Calculated properties

With rev-vdW-DF2, we obtain for Ru(10-11) with adsorbed RuO(OH) a minimum Ru(ads)-Ru(surf) bond distance of 2.45 Å, a minimum bond length from adsorbed-species oxygen to surface ruthenium of 2.03 Å, a longest Ru-O bond length in the adsorbate of 2.07 Å and a d_O–H of the adsorbed species of 0.98 Å.